With r2SCAN meta-GGA, we obtain for Ge$_2$SnSSe$_2$ in C2, #5 a volume per atom of 24.3 Å3/atom.
Calculations on Hf$_3$Fe$_4$Ga in R$\bar{3}$m, #166 with vdW-DF2 yield a volume per atom of 15.4 Å3/atom.
With DFT-LDA, we obtain for MoNi$_3$Si$_5$ in P3m1, #156 (remark: doubtful: it includes the strain energy of another functional's geometry) a formation energy from the elements of -0.36 eV/atom.
Calculations on Sc$_2$S$_2$Se in Immm, #71 with SCAN+rVV10 yield a volume per atom of 22.6 Å3/atom.
With r²SCAN+rVV10, we obtain for C$_6$H$_{18}$Si$_2$S in C2/c, #15 a conduction-band effective mass of 0.52 mₑ.
With mBEEF, we obtain for Pb$_3$GeSn$_2$ in P3m1, #156 (remark: doubtful: it includes the strain energy of another functional's geometry) a formation energy from the elements of 0.14 eV/atom.
With MACE-MPA-0 (machine-learned potential), we obtain for C$_6$H$_{28}$N$_6$S$_6$Pb$_2$ in P$\bar{1}$, #2 (remark: without LO-TO splitting) a top zone-centre optical mode of 3324 cm⁻¹.
Calculations on TaCu$_5$ in P$\bar{6}$2m, #189 with BEEF-vdW yield a calculated energy gap of 0.00 eV.